Computed values

Sb substituting for As (site 1 of 2) in In2Al3PAs4 (I-4m2) (1 in 12) was studied in HSE06 hybrid DFT, where its calculated widest gap near the Fermi level equals 1.620 eV and its calculated gap between filled and empty levels equals 1.620 eV.
Within PET-MAD-S 1.6 (machine-learned potential), Au2Ga2Sn (P6_3/mmc, #194) is found to have a formation energy of -0.20 eV per atom.
Br substituting for Te (site 2 of 4) in Cd7Se3Te4 (P1) (1 in 8) was studied in PET-OMat-S (machine-learned potential), where its substitution energy equals -0.24 eV.
Within r2SCAN meta-GGA, Ti2Ta2AlC3 (P3m1, #156) is found to have a lattice constant a of 3.096 Å and a lattice constant c of 23.85 Å.
a (11-20)-oriented ordered MgSe0.25Te0.75 surface (R3m, #160) (film 8.9 angstroms in thickness) was studied in r2SCAN meta-GGA, where its ionization potential equals 6.15 eV.
Within r2SCAN+D3(BJ)-ATM, Bi substituting for S (site 3 of 3) in CdS (R3m) (1 in 12) is found to have a substitution energy of 3.25 eV.
Within vdW-DF3-opt2, W_Ta in TiTa2Ru6Al3 (P-3m1, #164) (12.5% W-doped) is found to have a density of states within about 0.4 eV of the Fermi level of 0.435 states/eV per atom.
Within vdW-DF2, Te_Sb (site 1 of 2) in CsRbCd2Sb2 (P4mm, #99) (1 out of 8) is found to have a density of states within about 0.4 eV of the Fermi level of 0.106 states/eV per atom.